Computed values

According to r²SCAN+rVV10, Na2LiIrBr6 [No. 146] has an electron DOS effective mass of 9.0 mₑ, a conduction band effective density of states Nc at 300 K of 6.8e+20 per cm³, a CB1–CB2 separation of 0.04 eV, a valence-band hole effective mass of 3.8 mₑ, a DOS effective mass m*_DOS (holes) of 12 mₑ and a Nv at 300 K of 1e+21 per cm³.
At the r²SCAN+rVV10 level, La3BiO4Br4 [No. 25] shows an electron DOS effective mass of 1.2 mₑ, a conduction band effective density of states Nc at 300 K of 3.3e+19 per cm³, a CB1–CB2 separation of 0.42 eV, a valence-band hole effective mass of 3.2 mₑ, a DOS effective mass m*_DOS (holes) of 3.3 mₑ and a Nv at 300 K of 1.5e+20 per cm³.